Calculated properties

[LC-ωPBE-D3(BJ)/SMD//B3LYP-D4] cleavage of the Ti-N bond by aqueous F⁻ in the TiF3-NH2 cluster model of an oxidized Ti nitride surface, 3 further explicit waters, etchant at 1 mol/L, a path on which the metal first binds the new group (remark: this method missed its lab check; the change with temperature is unreliable; the metal has fewer neighbors than in many solids, so may react far more easily than its film; the metal may hold too few waters; ωB97M-V's barriers on metals are below measured ones): lg(k/s⁻¹) per bond from Eyring theory at 80 °C and c(etchant) = 1 mol/L = 6.8
[LC-ωPBE-D3(BJ)/SMD//B3LYP-D4] reaction [In(OH)3–OSi(OH)3]⁻(aq) + HCl(aq) (In–O cleavage, In silicate cluster model), 3 further explicit waters, etchant at 1 mol/L, its parts already together, a path on which the metal first binds the new group (remark: this method missed its lab check; the change with temperature is unreliable; the metal has fewer neighbors than in many solids, so may react far more easily than its film; the metal may hold too few waters; ωB97M-V's barriers on metals are below measured ones; forms with a further bridge, which can be much lower, were left out): per-bond log10 TST rate (rate in s⁻¹) for 1 M preassociated etchant at T = 80 °C = 9.5
[ωB97M-V/C-PCM//B3LYP-D4] aqueous W-O scission with HF as the etching species (WO2(OH)-OWO2OH cluster for WO3), 6 further explicit waters, etchant at 1 mol/L, a path on which the metal first binds the new group (remark: this method missed its lab check; the change with temperature is unreliable; the metal has fewer neighbors than in many solids, so may react far more easily than its film; the metal may hold too few waters; ωB97M-V's barriers on metals are below measured ones; forms with a further bridge, which can be much lower, were left out): lg(k/s⁻¹) per bond from Eyring theory at 80 °C and c(etchant) = 1 mol/L = 2.0
[DLPNO-CCSD(T)/CBS//B3LYP-D4 plus ωB97M-V/SMD solvation] the aqueous cleavage of the Si-O bond of Si(CH3)2(OH)-OH (a cluster model of a low-k organosilicate) by acid hydrolysis with H3O⁺, 3 further explicit waters, etchant at 1 mol/L, associative path (remark: this method missed its lab check; the change with temperature is unreliable; probably too high, as the hydronium must stay beside the bond): lg(k/s⁻¹) per bond from Eyring theory at 80 °C and c(etchant) = 1 mol/L = -0.5, lg(k/s⁻¹) per bond from Eyring theory at 160 °C and c(etchant) = 1 mol/L = 0.2
[ωB97M-V/C-PCM//B3LYP-D4] In–O scission in In2O3 by NH2OH(aq) (attacking atom: O, cluster model: In(OH)2(H2O)-OIn(OH)2(H2O)), 3 further explicit waters, etchant at 1 mol/L, a path on which the metal first binds the new group (remark: this method missed its lab check; the change with temperature is unreliable; the metal has fewer neighbors than in many solids, so may react far more easily than its film; the metal may hold too few waters; ωB97M-V's barriers on metals are below measured ones; forms with a further bridge, which can be much lower, were left out): lg(k/s⁻¹) per bond from Eyring theory at 80 °C and c(etchant) = 1 mol/L = 5.1
[ωB97M-V/C-PCM//B3LYP-D4] HF2⁻-induced splitting of AlF2(H2O)-NHAl(OH)2(H2O) (AlN model cluster) at its Al–N bond under aqueous conditions, 3 further explicit waters, etchant at 1 mol/L, a path on which the metal first binds the new group (remark: this method missed its lab check; the change with temperature is unreliable; the metal has fewer neighbors than in many solids, so may react far more easily than its film; the metal may hold too few waters; ωB97M-V's barriers on metals are below measured ones; forms with a further bridge, which can be much lower, were left out): lg(k/s⁻¹) per bond from Eyring theory at 80 °C and c(etchant) = 1 mol/L = 6.5
[LC-ωPBE-D3(BJ)/SMD//B3LYP-D4] reaction of TiF3–OTi(OH)3 (model compound for TiO2) with HF and the H3O⁺ ion that cleaves the Ti–O linkage in water, 3 further explicit waters, etchant at 1 mol/L, its parts already together, a path on which the metal first binds the new group (remark: this method missed its lab check; the change with temperature is unreliable; the metal has fewer neighbors than in many solids, so may react far more easily than its film; the metal may hold too few waters; ωB97M-V's barriers on metals are below measured ones; forms with a further bridge, which can be much lower, were left out): per-bond log10 TST rate (rate in s⁻¹) for 1 M preassociated etchant at T = 80 °C = 6.5
[r2SCAN-D4/SMD//B3LYP-D4] OH⁻-induced splitting of Ge(SiH3)(OH)F-SiH3 (SiGe model cluster) at its Ge–Si bond under aqueous conditions, 3 further explicit waters, etchant at 1 mol/L, associative path (remark: this method missed its lab check; the change with temperature is unreliable; ωB97M-V's barriers for Ge and SiGe are far above those from measured etch rates): lg(k/s⁻¹) per bond from Eyring theory at 80 °C and c(etchant) = 1 mol/L = 0.1
[PBE0-D3(BJ)/SMD//B3LYP-D4] oxidation of the Ge-Ge bond of cluster-model germanium, GeH(GeH3)2-GeH3, by H2O2 with added HCl in water, 3 further explicit waters, etchant at 1 mol/L, its parts already together, one-step oxidation (remark: this method missed its lab check; the change with temperature is unreliable; ωB97M-V's barriers for Ge and SiGe are far above those from measured etch rates): per-bond log10 TST rate (rate in s⁻¹) for 1 M preassociated etchant at T = 80 °C = -8.1
[LC-ωPBE-D3(BJ)/SMD//B3LYP-D4] the aqueous cleavage of the Si-O bond of SiF-O at a corner of the cube Si8O12, whose other corners bear H (a cluster model of SiO2) by HF with H3O⁺, 3 further explicit waters, etchant at 1 mol/L, its parts already together, associative path (remark: this method missed its lab check; the change with temperature is unreliable): per-bond log10 TST rate (rate in s⁻¹) for 1 M preassociated etchant at T = 80 °C = -0.3
[r2SCAN-D4/SMD//B3LYP-D4] scission of the Ge–O linkage in Ge(GeH3)3–OGeH3 (cluster representing the native oxide on Ge) by HCl in water, 3 further explicit waters, etchant at 1 mol/L, its parts already together, associative path (remark: this method missed its lab check; the change with temperature is unreliable; rough, as its top isn't a saddle): per-bond log10 TST rate (rate in s⁻¹) for 1 M preassociated etchant at T = 80 °C = 5.6
[PBE0-D3(BJ)/SMD//B3LYP-D4] aqueous oxidation of the Ge-Ge bond of GeH3-GeH3 (a cluster model of germanium) by H2O2, 3 further explicit waters, etchant at 1 mol/L, one-step oxidation (remark: this method missed its lab check; another saddle is lower in this method; ωB97M-V's barriers for Ge and SiGe are far above those from measured etch rates): lg(k/s⁻¹) per bond from Eyring theory at 25 °C and c(etchant) = 1 mol/L = -15.6
[PBE0-D3(BJ)/SMD//B3LYP-D4] the aqueous cleavage of the Si-Si bond of Si(OH)2-Si on an edge of a ten-atom cage cut from silicon and capped with H, as on a (100) face (a cluster model of silicon) by NH2O⁻, 3 further explicit waters, etchant at 1 mol/L, associative path (remark: this method missed its lab check; the change with temperature is unreliable): lg(k/s⁻¹) per bond from Eyring theory at 80 °C and c(etchant) = 1 mol/L = 5.1
[LC-ωPBE-D3(BJ)/SMD//B3LYP-D4] aqueous Si-O scission with H3PO4 as the etching species (Si(OSiH3)F2-OSiH3 cluster for SiO2), no further explicit waters, etchant at 1 mol/L, associative path (remark: this method missed its lab check; the change with temperature is unreliable): lg(k/s⁻¹) per bond from Eyring theory at 80 °C and c(etchant) = 1 mol/L = 2.8, lg(k/s⁻¹) per bond from Eyring theory at 160 °C and c(etchant) = 1 mol/L = 2.8
[ωB97M-V/C-PCM//B3LYP-D4] the aqueous cleavage of the Ge-O bond of Ge(OH)3-OGe(OH)3 (a cluster model of GeO2) by H3PO4, 1 further explicit water, etchant at 1 mol/L, associative path (remark: this method missed its lab check; the change with temperature is unreliable): lg(k/s⁻¹) per bond from Eyring theory at 80 °C and c(etchant) = 1 mol/L = 7.0, lg(k/s⁻¹) per bond from Eyring theory at 160 °C and c(etchant) = 1 mol/L = 6.1
[ωB97M-V/C-PCM//B3LYP-D4] aqueous Sc-O scission with H3PO4 as the etching species (Sc(OH)2(H2O)-OSc(OH)2(H2O) cluster for Sc2O3), 3 further explicit waters, etchant at 1 mol/L, a path on which the metal first binds the new group (remark: this method missed its lab check; the change with temperature is unreliable; the metal has fewer neighbors than in many solids, so may react far more easily than its film; the metal may hold too few waters; ωB97M-V's barriers on metals are below measured ones; forms with a further bridge, which can be much lower, were left out): lg(k/s⁻¹) per bond from Eyring theory at 80 °C and c(etchant) = 1 mol/L = 6.4, lg(k/s⁻¹) per bond from Eyring theory at 160 °C and c(etchant) = 1 mol/L = 7.7
[PBE0-D3(BJ)/SMD//B3LYP-D4] Si–Ge bond oxidation by aqueous H2O2/NH3 in the SiH(GeH3)(OH)-GeH3 cluster model of SiGe, 3 further explicit waters, etchant at 1 mol/L, its parts already together, multistep oxidation (remark: this method missed its lab check; the change with temperature is unreliable; ωB97M-V's barriers for Ge and SiGe are far above those from measured etch rates): per-bond log10 TST rate (rate in s⁻¹) for 1 M preassociated etchant at T = 80 °C = 5.7
[ωB97M-V/C-PCM//B3LYP-D4] the aqueous cleavage of the Mo-O bond of MoO2(OH)-OMoO2OH (a cluster model of MoO3) by HF2⁻ with NH4⁺, 3 further explicit waters, etchant at 1 mol/L, its parts already together, a path on which the metal first binds the new group (remark: this method missed its lab check; the change with temperature is unreliable; a lower path may exist; the metal has fewer neighbors than in many solids, so may react far more easily than its film; the metal may hold too few waters; ωB97M-V's barriers on metals are below measured ones; forms with a further bridge, which can be much lower, were left out): per-bond log10 TST rate (rate in s⁻¹) for 1 M preassociated etchant at T = 80 °C = 3.5
[PBE0-D3(BJ)/SMD//B3LYP-D4] the aqueous cleavage of the Ge-Si bond of Ge(OH)3-SiH3 (a cluster model of SiGe) by acid hydrolysis with H3O⁺, 3 further explicit waters, etchant at 1 mol/L, dissociative path (remark: this method missed its lab check; the change with temperature is unreliable; probably too high, as the hydronium must stay beside the bond; ωB97M-V's barriers for Ge and SiGe are far above those from measured etch rates): lg(k/s⁻¹) per bond from Eyring theory at 80 °C and c(etchant) = 1 mol/L = -21.4, lg(k/s⁻¹) per bond from Eyring theory at 160 °C and c(etchant) = 1 mol/L = -16.9
[ωB97M-V/C-PCM//B3LYP-D4] cleavage of the W-N bond by aqueous F⁻ in the WO2(OH)-NHWO2OH cluster model of an oxidized W nitride surface, 3 further explicit waters, etchant at 1 mol/L, a path on which the metal first binds the new group (remark: this method missed its lab check; the change with temperature is unreliable; the metal has fewer neighbors than in many solids, so may react far more easily than its film; the metal may hold too few waters; ωB97M-V's barriers on metals are below measured ones; forms with a further bridge, which can be much lower, were left out): lg(k/s⁻¹) per bond from Eyring theory at 80 °C and c(etchant) = 1 mol/L = 4.9
[r2SCAN-D4/SMD//B3LYP-D4] the aqueous cleavage of the Si-Si bond of SiH(SiH3)(OH)-SiH3 (a cluster model of silicon) by NH2O⁻, 3 further explicit waters, etchant at 1 mol/L, associative path (remark: this method missed its lab check; the change with temperature is unreliable): lg(k/s⁻¹) per bond from Eyring theory at 80 °C and c(etchant) = 1 mol/L = 6.2
[LC-ωPBE-D3(BJ)/SMD//B3LYP-D4] the aqueous cleavage of the Si-C bond of Si(OSiH3)(OH)2-CH3 (a cluster model of a low-k organosilicate) by water (helped by ethylenediamine), 3 further explicit waters, etchant at 1 mol/L, associative path (remark: this method missed its lab check; the change with temperature is unreliable): lg(k/s⁻¹) per bond from Eyring theory at 80 °C and c(etchant) = 1 mol/L = -11.6
[r2SCAN-D4/SMD//B3LYP-D4] HF2⁻-induced splitting of Si(OH)3-N(CH3)SiH3 (SiCN model cluster) at its Si–N bond under aqueous conditions, 3 further explicit waters, etchant at 1 mol/L, associative path (remark: this method missed its lab check; the change with temperature is unreliable; ωB97M-V's Si-N barriers are far below those from measured etch rates): lg(k/s⁻¹) per bond from Eyring theory at 80 °C and c(etchant) = 1 mol/L = 4.8
[LC-ωPBE-D3(BJ)/SMD//B3LYP-D4] the aqueous cleavage of the Ti-O bond of Ti(OH)3-OTi(OH)3 (a cluster model of TiO2) by H2O2 (keeping its O-O bond), 3 further explicit waters, etchant at 1 mol/L, a path on which the metal first binds the new group (remark: this method missed its lab check; the change with temperature is unreliable; the metal has fewer neighbors than in many solids, so may react far more easily than its film; the metal may hold too few waters; ωB97M-V's barriers on metals are below measured ones; forms with a further bridge, which can be much lower, were left out): lg(k/s⁻¹) per bond from Eyring theory at 80 °C and c(etchant) = 1 mol/L = 6.4
[ωB97M-V/C-PCM//B3LYP-D4] Si-O scission by H3PO4(aq) in Si(OH)3-OHf(OH)3 (Hf silicate cluster), 3 further explicit waters, etchant at 1 mol/L, associative path (remark: this method missed its lab check; the change with temperature is unreliable; the metal has fewer neighbors than in many solids, so may react far more easily than its film; the metal may hold too few waters; forms with a further bridge, which can be much lower, were left out): lg(k/s⁻¹) per bond from Eyring theory at 80 °C and c(etchant) = 1 mol/L = 0.4, lg(k/s⁻¹) per bond from Eyring theory at 160 °C and c(etchant) = 1 mol/L = 2.6
[ωB97M-V/C-PCM//B3LYP-D4] NH2O⁻-induced splitting of GeH3-SiH3 (SiGe model cluster) at its Ge–Si bond under aqueous conditions, 3 further explicit waters, etchant at 1 mol/L, direct path with no adduct (remark: this method missed its lab check; the change with temperature is unreliable; ωB97M-V's barriers for Ge and SiGe are far above those from measured etch rates): lg(k/s⁻¹) per bond from Eyring theory at 80 °C and c(etchant) = 1 mol/L = -5.9
[ωB97M-V/C-PCM//B3LYP-D4] attack of HF2⁻, accompanied by NH4⁺, that cleaves the Si–N bond of Si(CH3)2(NH2)-NHSiH3 (a molecular model of SiCN) in water, 3 further explicit waters, etchant at 1 mol/L, its parts already together, associative path (remark: this method missed its lab check; the change with temperature is unreliable; probably overstates the barrier, as another protonated group would leave first; ωB97M-V's Si-N barriers are far below those from measured etch rates): per-bond log10 TST rate (rate in s⁻¹) for 1 M preassociated etchant at T = 80 °C = 5.2
[r2SCAN-D4/SMD//B3LYP-D4] H3PO4-mediated splitting of the Ga–O bond in the Ga(OH)2(H2O)-OSi(OH)3 cluster model of gallium silicate in aqueous media, 3 further explicit waters, etchant at 1 mol/L, a path on which the metal first binds the new group (remark: this method missed its lab check; the change with temperature is unreliable; the metal has fewer neighbors than in many solids, so may react far more easily than its film; the metal may hold too few waters; ωB97M-V's barriers on metals are below measured ones; forms with a further bridge, which can be much lower, were left out): lg(k/s⁻¹) per bond from Eyring theory at 80 °C and c(etchant) = 1 mol/L = 8.6, lg(k/s⁻¹) per bond from Eyring theory at 160 °C and c(etchant) = 1 mol/L = 9.3
[ωB97M-V/C-PCM//B3LYP-D4] Si-Ge bond oxidation of the SiGe model cluster SiH(GeH3)2-GeH3 by aqueous peroxyacetic acid/HF, 3 further explicit waters, etchant at 1 mol/L, its parts already together, one-step oxidation (remark: this method missed its lab check; the change with temperature is unreliable; ωB97M-V's barriers for Ge and SiGe are far above those from measured etch rates): per-bond log10 TST rate (rate in s⁻¹) for 1 M preassociated etchant at T = 80 °C = -7.8
[PBE0-D3(BJ)/SMD//B3LYP-D4] aqueous Ge-Si scission with HF as the etching species (Ge(SiH3)(OH)2-SiH3 cluster for SiGe), 2 further explicit waters, etchant at 1 mol/L, direct path with no adduct (remark: this method missed its lab check; the change with temperature is unreliable; ωB97M-V's barriers for Ge and SiGe are far above those from measured etch rates): lg(k/s⁻¹) per bond from Eyring theory at 80 °C and c(etchant) = 1 mol/L = -11.8
[DLPNO-CCSD(T)/CBS//B3LYP-D4 plus ωB97M-V/SMD solvation] Si–C cleavage reaction Si(OH)F2–CH3 + F⁻ + NH4⁺ in water (cluster model of low-k OSG), 3 further explicit waters, etchant at 1 mol/L, its parts already together, associative path (remark: this method missed its lab check; the change with temperature is unreliable): per-bond log10 TST rate (rate in s⁻¹) for 1 M preassociated etchant at T = 80 °C = -12.5
[r2SCAN-D4/SMD//B3LYP-D4] the aqueous cleavage of the Si-N bond of Si(NH2)3-N(SiH3)2 (a cluster model of silicon nitride) by HCl, 3 further explicit waters, etchant at 1 mol/L, its parts already together, direct path with no adduct (remark: this method missed its lab check; the change with temperature is unreliable; another of the molecules may react from a side branch more easily; ωB97M-V's Si-N barriers are far below those from measured etch rates): per-bond log10 TST rate (rate in s⁻¹) for 1 M preassociated etchant at T = 80 °C = -0.3